Calculated properties

At the r2SCAN level, a neutral N vacancy in RbB4CN3 (space group C2/c) shows a change in total supercell magnetisation on introducing a vacancy of 1 μB. At the r2SCAN level, a neutral Al monovacancy in AlN<sub>2</sub>Ta (space group P6<sub>3</sub>/mmc, #194) shows a change in total supercell magnetisation on introducing a vacancy of 0.00 μB. At the r2SCAN level, a neutral Ag monovacancy in AgCuRbS<sub>4</sub>Ta (space group Ama2, #40) shows a change in total supercell magnetisation on introducing a vacancy of 0.00 μB. According to r2SCAN, a neutral O monovacancy in Ag<sub>2</sub>O<sub>7</sub>Pd<sub>2</sub> (space group Fd-3m, #227) has a change in total supercell magnetisation on introducing a vacancy of 3.27 μB. At the r²SCAN+rVV10 level, a neutral S monovacancy in BiLaOS<sub>2</sub> (space group R-3m, #166) shows a change in total supercell magnetisation on introducing a vacancy of 0.00 μB. According to r²SCAN+U, a neutral O vacancy in MnTi3O6 (space group P1) has a change in total supercell magnetisation on introducing a vacancy of 0.00 μB. At the r2SCAN level, a neutral Ge monovacancy in chromium germanium carbide (space group R-3m, #166) shows a change in total supercell magnetisation on introducing a vacancy of 4.26 μB. According to r2SCAN, a neutral N monovacancy in Be<sub>3</sub>N<sub>3</sub>Nb (space group P-6m2, #187) has a change in total supercell magnetisation on introducing a vacancy of 1 μB. At the r2SCAN level, a neutral Te vacancy in Mo3Te4 (space group R-3) shows a change in total supercell magnetisation on introducing a vacancy of 0.00 μB. According to r2SCAN, a neutral In monovacancy in monoclinic indium niobate has a change in total supercell magnetisation on introducing a vacancy of 1 μB. At the r2SCAN level, a neutral Ni monovacancy in Ni<sub>3</sub>Sc (space group P-4m2, #115) shows a change in total supercell magnetisation on introducing a vacancy of -0.97 μB. At the r2SCAN level, a neutral Ni monovacancy in NiPd<sub>3</sub>Si<sub>4</sub> (space group Pmc2<sub>1</sub>, #26) shows a change in total supercell magnetisation on introducing a vacancy of 0.00 μB. According to r2SCAN, a neutral Ni monovacancy in half-Heusler NiSnTh has a change in total supercell magnetisation on introducing a vacancy of 0.00 μB. According to r2SCAN, a neutral O monovacancy in Ag<sub>4</sub>O<sub>5</sub>Te (space group C2/c, #15) has a change in total supercell magnetisation on introducing a vacancy of 0.00 μB. At the r2SCAN level, a neutral N vacancy in Hf11Nb5N16 (space group I4mm) shows a change in total supercell magnetisation on introducing a vacancy of 0.00 μB. At the r²SCAN+rVV10 level, a neutral Se vacancy in Y2ZnSe4 (space group P63mc) shows a change in total supercell magnetisation on introducing a vacancy of 0.00 μB. At the r2SCAN level, a neutral O monovacancy in Li<sub>5</sub>O<sub>5</sub>Ta (space group C2/m, #12) shows a change in total supercell magnetisation on introducing a vacancy of 0.00 μB. According to r²SCAN+rVV10, a neutral Se monovacancy in Hg<sub>2</sub>Se<sub>3</sub>Zn (space group Cc, #9) has a change in total supercell magnetisation on introducing a vacancy of 0.00 μB. At the r2SCAN level, a neutral O vacancy in TlScO3 (space group Ibca) shows a change in total supercell magnetisation on introducing a vacancy of 0.00 μB. At the r2SCAN level, a neutral In vacancy in Y3IrIn5 (space group P-62m) shows a change in total supercell magnetisation on introducing a vacancy of 0.00 μB. According to r2SCAN, a neutral O monovacancy in calcite-type aluminum orthoborate has a change in total supercell magnetisation on introducing a vacancy of 0.00 μB. At the r²SCAN+U level, a neutral O vacancy in Ti22Ta2O49 (space group Pmm2) shows a change in total supercell magnetisation on introducing a vacancy of 0.00 μB. At the r2SCAN level, a neutral N monovacancy in LiMo<sub>2</sub>N<sub>3</sub> (space group P6<sub>3</sub>22, #182) shows a change in total supercell magnetisation on introducing a vacancy of 1 μB. At the r2SCAN level, a neutral O monovacancy in zinc pyroarsenate (space group C2/c, #15) shows a change in total supercell magnetisation on introducing a vacancy of 0.00 μB.